Q: What does GGA-PBEsol give for adsorbed atomic Br on the (0001) surface of Ru [P63/mmc] (unreconstructed, with the B step (close-packed, with a triangular microfacet), on the vicinal (01-19) surface with terraces 10.5 Å wide on average, between A and B steps in turn, one Br per 8.1 Å of step, with Br at the step, in an hcp hollow, bonded to 1 Ru of the step's edge and 2 Ru of the terrace)?
A: The height above the unrelaxed step edge is 1.97 Å, the offset from the unrelaxed step edge towards the lower terrace is -1.48 Å and the shortest Br-Ru distance is 2.54 Å.